Simulation summary

MACE-MPA-0 (machine-learned potential) predicts that Mg2Pb3S3Se2 (R-3m, rhombohedral) (-2% biaxial strain parallel to (10-10)) has a wavenumber of the lowest-lying optical phonon at the Brillouin zone centre (negative if imaginary) of 26.24 cm⁻¹.

vdW-DF2 gives Cu2TeI2Br4 (P-1, triclinic) an average electron effective mass of 0.49 m_0.

PET-OMat-S (machine-learned potential) predicts that the W-Ir-Pt compound W2IrPt (Pmmm, orthorhombic) has a VRH shear modulus G of 162.3 GPa, an E_VRH of 412.3 GPa, a structural energy difference relative to the Pmm2 form of 33.88 meV/atom, a Poisson's ratio (Hill) of 0.270, a speed of sound (longitudinal, polycrystalline) of 5.029 km s⁻¹ and an isotropic aggregate V_S of 2.822 km s⁻¹.

hybrid DFT (HSE06) predicts that the Zr-Ti-Pd compound ZrTiPd (P4/mmm, tetragonal) has an E_form of -0.52 eV atom⁻¹.

DFT (r2SCAN) predicts that KLu2TaO6 (C2/m) has a mean electronic dielectric constant ε_∞ of 3.791 and a n_∞ (orientational average) of 1.947.

mBJ gives Ca6SnPbNF (F-43m) a directionally averaged hole effective mass (harmonic mean) of 0.113 m_0.

HSE06+D3(BJ) predicts that In2Sb2SeSTe4 (P2/m, monoclinic) has a calculated VBM–CBM gap of 0.00 eV.

DFT (r2SCAN) predicts that Al5P2As2Sb (R3m, rhombohedral) (remark: doubtful) has a κ_L along the c axis at 300 K of 18.85 W/(m K).